{"compound": "GaPt2Mg", "space_group": "P4/mmm", "method": "DFT-PBEsol", "remark": "without LO-TO splitting", "top optical phonon [cm-1]": 304}
{"compound": "Cu3CrSe4", "space_group": "P-43m", "method": "DFT-HSE06", "energy of formation [eV/atom]": -0.32}
{"compound": "Ga3Zr4Si5", "space_group": "Cm", "method": "r2SCAN+SOC", "remark": "doubtful: it includes the strain energy of another functional's geometry", "energy of formation [eV/atom]": -0.61}
{"compound": "Pt2CoSi6", "space_group": "P-3m1", "method": "PET-OMat-S (machine-learned potential)", "lowest optical phonon at the zone centre (negative if imaginary) [cm⁻¹]": 36.26}